Task: estimate the ωB97M-V//ωB97X-D3(BJ) result for gaseous Mo(OAc)2 (name: bis(acetato)molybdenum) (remark: a ground state's spin is unsure).
Answer: energy change of the anion on relaxation from the neutral geometry 0.04 eV

Task: estimate the LAK ΔSCF on r²SCAN geometries result for a Zn atom (neighbours O at 1.79, 1.92 and 1.98 Å; nearest metal Zn at 2.58 Å; 2.53 Å from the defect) at an O vacancy (charge +2; the missing O was bonded to 4 Zn; nearest metals Zn at 2.4 Å, Zn at 2.5 Å, Zn at 2.5 Å, Zn at 2.6 Å and Zn at 2.8 Å) in amorphous In-Zn-O with In:Zn = 1:3 (remark: not checked against measurements; a learned potential made the glass; without the cell's charged background, about 0.2 eV higher per unit of positive charge).
Answer: ΔE$_B$(Zn 2p) with respect to the pristine-film Zn average 0.48 eV

Q: What does ωB97M-V//ωB97X-D3(BJ) give for the gas-phase DEA reaction GeCl$_2$(OH)$_2$ + e⁻ → GeCl(OH)$_2$⁻ + Cl (remark: not checked against measurements)?
A: The reaction threshold energy from thermochemistry at 0 K is 0.84 eV.

Task: estimate the ωB97M-V//ωB97X-D3(BJ) result for formation of the O⁺ fragment ion from gaseous PtOF$_2$⁺ by neutral loss of PtF$_2$ (remark: not checked against measurements).
Answer: energy change on dissociation at 0 K 5.04 eV